O-vacancy defect in a-In-Ga-Zn-O of metal composition In:Ga:Zn = 3:1:1 (atomic) / HSE06 + transition-state theory with r2SCAN prefactors (remark: a learned potential made the glass; not checked against measurements) / SD over samples of the activation energy for defect diffusion (charge +2, 100–400 °C) 0.29 eV
Zr(NMe2)4 adsorbed on bare wurtzite ZnO(10-10), molecularly adsorbed at 0.54 per nm² / r2SCAN+rVV10 / energy cost of deforming the surface to its adsorbed geometry 1.88 eV / adsorbate deformation energy 3.61 eV / interaction energy of the deformed adsorbate and surface -9.67 eV / nonlocal correlation contribution to the adsorption energy (dispersion) -1.08 eV
α-quartz SiO2 (P3221), B on Si's site next to Mg on Si's site, in its lowest form at each charge / DD-r2SCAN (remark: not checked against measurements) / relaxation volume at charge -2, Fermi level at the top of the valence band 5.6 Å³ / relaxation volume of the defect with charge -2, electron chemical potential at the CBM -35.7 Å³
adsorbed CCHCHCHCHC on Ir(111) with preadsorbed N at 3.9 atoms/nm², surface cell area 1.03 nm² / RPBE//rev-vdW-DF2 (remark: the same calculation in rev-vdW-DF2 missed its lab check on clean surfaces; the layer rearranges into a higher form than its reference, and a lower one may exist) / formation energy referenced to gas-phase CH₄ and H₂ 8.53 eV / coverage-induced change in adsorption energy from the clean surface (positive if weaker) 1.02 eV
the reaction Mo(N(CH3)2)4* → Mo(N(CH3)2)3* + N(CH3)2* on Si-terminated tetragonal MoSi2(112) precovered with 4.8 I per nm², 1.65 nm² cell / optB88-vdW//rev-vdW-DF2 (remark: the same calculation in rev-vdW-DF2 missed its lab check on clean surfaces' barriers; the surface itself rearranges; the layer rearranges into a higher form than its reference, and a lower one may exist; any barrier to entering the layer is left out; only an estimate, as no saddle converged) / transition-state energy relative to the gas-phase reactant -0.48 eV
beta-Ga2O3 (C2/m), Be on Ga's site next to a vacancy of O, charge -1, on the O site with 3 Ga at 1.84 to 1.94 Å and the Ga site with 6 O at 1.94 to 2.07 Å, atom: Be with 3 O at 1.58 to 1.61 Å, part of the defect / r2SCAN ΔSCF (remark: such values missed their lab check, which had only other elements; functionals differ on Be's initial-state shifts) / initial-state Be 1s binding-energy shift with respect to the Be_Ga defect with charge -1 0.43 eV / final-state relaxation contribution to the Be 1s BE shift (reference: Be on the Ga sublattice at charge -1) 0.18 eV
aminated monoclinic HfO₂(001) with 3.8 × 10¹⁴ cm⁻² bridging NH₂ and 3.8 × 10¹⁴ cm⁻² bridging OH, O atom (in HO2; bonded to O, and to Hf of the surface) of reacted O3 (split into HO2 (with H from the slab, on Hf) and H2NO (with NH2 from the slab, with no bond to the surface)), adsorbed at a surface density of 0.95 × 10¹⁴ per cm² / HSE06 ΔSCF on r2SCAN+rVV10 geometries (remark: not checked against measurements; the surface is metastable, as it has a lower form; other products may be lower) / O 1s BE shift (reference: O attached to O in O₃ vapor) -4.96 eV
pre-reactive complex for gas-phase ligand exchange between Nb(CH₃)₃Cl₂ and SiH₃N(CH₃)₂ to give Nb(N(CH₃)₂)(CH₃)₃Cl and SiH₃Cl, total electron spin 0 / ωB97X-D3(BJ) / ΔS(298 K, 1 bar) relative to separated reactants -211.0 J/(mol K) / sum of Hirshfeld charges on the atoms of the first reactant -0.13 e
TaC (Fm-3m), free-standing 0.67 nm thick (100) film, 3-layer slab / PBEsol on rescaled r2SCAN geometries / density of states at the Fermi level 0.311 states/(eV atom)
anatase TiO2 (I41/amd), Mg on Ti's site, net spin 1 μB at charge -1 and 0 μB at charge -2 / DD-r2SCAN (remark: one charge is never the lowest (negative U)) / (-1/-2) thermodynamic transition level above the valence band edge 1.15 eV / (-1/-2) thermodynamic transition level below the conduction band edge 2.82 eV
C₂H₅* → CH₃CH* + H* on θ-CuAl₂(101) (Al/Cu-terminated) / harmonic transition-state theory on RPBE//rev-vdW-DF2 / 200 °C forward rate constant, log10(k/s⁻¹) -1.2 / 300 °C forward rate constant, log10(k/s⁻¹) 1.2 / 400 °C forward rate constant, log10(k/s⁻¹) 2.9 / log₁₀(k_−1/s⁻¹), reverse step, per site with θ = 1 for each reacting adsorbate, T = 300 °C 6.8
the reaction AlH(CH3)2* → Al(CH3)2* + H* on Al/Ir-terminated IrAl(110) precovered with 9.8 F per nm², 1.02 nm² cell / harmonic transition-state theory on r2SCAN+rVV10//rev-vdW-DF2 (remark: the same calculation in rev-vdW-DF2 missed its lab check on clean surfaces' barriers; the surface itself rearranges; the layer rearranges into a higher form than its reference, and a lower one may exist; an adsorbed state may be short-lived; it may split as it lands; the layer has a lower arrangement that the search missed; the saddle has no imaginary mode on a rigid slab; the search may have missed a lower arrangement of the layer; may include a further rebuilding of the surface) / 200 °C forward rate constant, log10(k/s⁻¹) 9.6 / 300 °C forward rate constant, log10(k/s⁻¹) 10.2 / 400 °C forward rate constant, log10(k/s⁻¹) 10.6
reconstructed amorphous Al₂O₃ with OH, plus 1.8 HF per nm², recoil ejection of AlF2 from the surface, AlF₂ launched as a whole along the outward normal, its Al having 2 bonds to surface O and lying 1.68 Å below the outermost atom, 1.11 nm² surface cell, T = 0 K / r2SCAN+rVV10 on r2SCAN geometries (remark: not checked against measurements; a learned potential made the glass) / single-point removal energy of neutral AlF₂ with no geometry optimization 8.60 eV
wurtzite CdSe (P63mc), Sr on Cd's site / r2SCAN+rVV10 / strontium Bader net charge at a total defect charge of 0 1.51 e
gallium zinc oxide (amorphous, 5 Ga per 1 Zn), O atom (bonded to 1 Ga and 2 Zn; 3.85 Å from the defect) at an O vacancy holding two H (charge +2; as one H on metal and a hydroxyl; the missing O was bonded to 3 Ga; nearest metals Ga at 1.6 Å, Ga at 2.6 Å, Ga at 3.0 Å, Ga at 3.3 Å and Ga at 3.3 Å) / DFT-r2SCAN (remark: not checked against measurements; a learned potential made the glass; without the cell's charged background, about 0.2 eV higher per unit of positive charge; with the core hole its sign may differ) / initial-state O 1s core-level shift (CLS) from the mean O binding energy in the defect-free film -0.12 eV / change in the atom's initial-state O 1s binding energy on introducing the defect 0.19 eV
amorphous In-Ga oxide (In:Ga = 1:1), Ga atom (bonded to 5 O; 2.36 Å from the defect) at an O vacancy holding two H (charge +2; as one H on metal and a hydroxyl; the missing O was bonded to 3 Ga; nearest metals Ga at 1.9 Å, Ga at 2.0 Å, Ga at 2.4 Å, In at 3.3 Å and Ga at 3.3 Å) / LAK on r2SCAN geometries (remark: such values missed their lab check; a learned potential made the glass) / gallium-71 quadrupolar coupling C_Q 18.8 MHz
monoclinic ZrO₂ (P2₁/c), palladium on the zirconium site (Pd_Zr), charge +1, spin 1/2, about C1 symmetry, nucleus: Zr with 7 O at 2.05 to 2.36 Å, 2.36 Å from the atom with the most spin / DD-PBE0 on HSE06 geometries (remark: not checked against measurements; a lower, rearranged state exists) / C_Q(⁹¹Zr) -42.7 MHz
amorphous InGaZnO₄ with 6.9 OH/nm², band of the wag of SiH2 bonded to N and O (one mode per cell) at the reacting site before the step O-SiH2(NHtBu)* + H2O → O-SiH2(OH)* + tBuNH2 (earlier: SiH2(NHtBu)2 binds at O-H and loses NHtBu as tBuNH2), cell area 1.2 nm² / rev-vdW-DF2 (remark: such values missed their lab check in r2SCAN+rVV10; one small patch, and a learned potential made the glass) / band position (harmonic approximation) 883 cm-1
a Si vacancy with added 4 H near the interface of SiO2 on Si0.75Ge0.25(001) strained to Si, 3.5 Å into the Si0.75Ge0.25 from interface 1 / HISS (remark: one site in one model; a nearby site is lower; a lower state of another sort isn't counted; includes a wider rearrangement of the stack; not checked against measurements) / binding energy against dissociation into 4 free H atoms (positive = bound), with charge 0 conserved 12.55 eV / binding energy of 4 H atoms with respect to free atoms, positive for bound, Fermi level at the Si₀.₇₅Ge₀.₂₅ valence-band edge 12.55 eV / energy gained on binding 4 isolated hydrogen atoms, Fermi level at mid-gap of Si₀.₇₅Ge₀.₂₅ 12.55 eV
interphase-boundary diffusion of N along coincidence-matched Cu(111)/O-terminated α-quartz SiO₂(0001), 4:1 lattice match, 0° rotation, strains of 2.8% and 2.8% in SiO₂ / DFT-PBEsol (remark: the same calculation in r2SCAN missed its lab check; an idealized interface; some host atoms leave their sites in the lowest form) / segregation energy relative to the most stable site in bulk Cu (negative = favourable) -0.70 eV
indium gallium oxide (amorphous, 3 In per 1 Ga), H atom (of a hydroxyl; nearest O at 1.022 and 1.49 Å; its O has In at 2.18 Å (which has 6 O), In at 2.20 Å (6 O), In at 2.24 Å (6 O)) at interstitial H (charge +1; as a hydroxyl; nearest metals In at 2.4 Å, In at 2.4 Å, In at 2.8 Å, In at 2.9 Å and In at 2.9 Å) / DFT-r2SCAN (remark: such values missed their lab check, which had only other elements; a learned potential made the glass) / C_Q (e²qQ/h) of ²H 0.144 MHz / EFG asymmetry parameter η 0.16
GaN, zinc-vacancy pair (Zn_Ga–V_Ga), total magnetic moment 3 μB for q = -1 and 2 μB for q = -2 / DFT-r2SCAN (remark: the spin is unsure; the pair isn't bound at some charges; such energies were too low in their lab check) / E_em^vert (e⁻ capture, initial q = -1) 0.75 eV / vertical defect-to-conduction-band transition energy, initial charge -2 1.49 eV / vertical PL energy, valence band hole captured by the defect at q = -2 0.87 eV / vertical valence-band-to-defect transition energy, initial charge -1 1.61 eV
O dangling bond (backed by one Si) near the interface of SiO2 on the polar faces of 4H-SiC, 3.3 Å into the amorphous SiO2 from interface 1, the Si face, (0001), of 4H-SiC against SiO2, total charge +1, reaction: among the atoms of O-H + H on an anion, a step that breaks Si-C, O-H and O-H and forms C-H and O-H / HSE06 + transition-state theory with a kT/h prefactor (remark: one path at one site in one model; a more direct path may be much lower; an end point may not be fully relaxed; more than one step, with one saddle converged; this method missed its lab check) / log₁₀ of the forward reaction rate (s⁻¹) including zero-point energy at 125 °C -3.3 / log₁₀ of the forward reaction rate (s⁻¹) including zero-point energy at 400 °C 3.5 / log10 of the ZPE-corrected reverse rate constant in s⁻¹ at 125 °C -15.2 / log10 of the ZPE-corrected reverse rate constant in s⁻¹ at 400 °C -3.5
ordered AlSb₀.₁₂₅As₀.₈₇₅ (F-43m), molybdenum on the aluminum site (Mo_Al), ordered alloy, 16e, local environment 3As+1Sb, average bond 2.49 Å / DD-RSH-CAM / minimum Mo–As interatomic distance in charge state +1 2.47 Å / Mo displacement from the ideal lattice site, charge state +1 0.11 Å / minimum Mo–As interatomic distance in charge state 0 2.50 Å / Mo displacement from the ideal lattice site, charge state 0 0.23 Å / minimum Mo–As interatomic distance in charge state -1 2.55 Å / Mo displacement from the ideal lattice site, charge state -1 0.22 Å